r²SCAN predicts that an O atom (bonded to 4 In; 3.20 Å from the defect) at an O vacancy (charge 0; the missing O was bonded to 4 In; nearest metals In at 1.8 Å, In at 2.1 Å, In at 2.4 Å, In at 2.6 Å and In at 3.8 Å) in amorphous indium gallium zinc oxide with an atomic ratio of In:Ga:Zn = 3:1:1 (remark: such values missed their lab check; a learned potential made the glass) has a nuclear quadrupole coupling constant C_Q of ¹⁷O of 2.72 MHz and a quadrupolar asymmetry parameter η_Q of 0.86.
r²SCAN gives Li on Ga's site next to Mn on Ga's site in wurtzite GaN (P63mc) (charge 0, Cs symmetry, local vibrational mode: the 7th highest of 7, in a phonon gap) (remark: its lab check passed, but had no case like this) a harmonic frequency ω of 382 1/cm and an ω_harm (⁶Li substituted for ⁷Li at the defect Li) of 408 1/cm.